DFT results

We ran r²SCAN on Al4Au3Mg2Sr2Zn (space group Cm, No. 8) (keeping the Sr2Mg2ZnAu3Ga4 lattice) (remark: doubtful) and found that its DOS near E_F (about ±0.4 eV) is 0.331 states/eV per atom.